Simulation summary

orthorhombic Al2GaZnFe2 (Amm2) | MACE-MPA-0 (machine-learned potential) | mixing energy relative to FeGaAl and FeZnAl in the I4mm structure -11.01 meV per atom